crystal & space group & case & functional & calculated minimum direct energy gap [eV] \\
\hline
Rb$_2$K$_2$AuBr$_2$Cl & P2/m & under biaxial strain of +1.2% in the (001) plane & LDA & 3.154 \\
ordered Zr$_{0.75}$Ti$_{0.25}$Se$_2$ & Cmmm & - & SCAN & 0.211 \\